DFT results

In2Al2PSb3 (Pm), Ge substituting for Sb (site 1 of 3), 1 in 12 | AM05 (remark: doubtful: it includes the strain energy of another functional's geometry) | substitutional energy 0.4 eV
Ga2P4Sr3 (C2/c, monoclinic), Ga-site Ge, 1 out of 8 | DFT (r2SCAN) | substitutional energy 1.6 eV
RhTi2 (I4/mmm, tetragonal), Rh-site Sr, 1 out of 9 | DFT (PBEsol) | substitutional energy 5.8 eV
Co5Ge3Mn (P6_3/mcm, hexagonal), Co-site Zn (11-fold site), 1 out of 20 | DFT (PBEsol) (remark: not the ground state) | substitutional energy 0.9 eV
CsCl-type AlFe, Fe-site Ir, 1 out of 16 | rMS-RPBEl (remark: doubtful: it includes the strain energy of another functional's geometry) | substitutional energy -1.9 eV
B2GaMg2Rh5 (P4/mbm, tetragonal), B-site C, 1 out of 8 | DFT (PBEsol) | substitutional energy 1.8 eV
Bi2KRbSn2 (P3m1, trigonal), Bi-site Te (site 2 of 2), 1 out of 8 | rev-vdW-DF2 (remark: doubtful: it includes the strain energy of another functional's geometry) | substitutional energy -0.3 eV
Al8Ni (I4/mmm, tetragonal), Al-site Si (next to 11 Al and 1 Ni), 1 out of 24 | OFR2 (remark: doubtful: it includes the strain energy of another functional's geometry) | substitutional energy 0.4 eV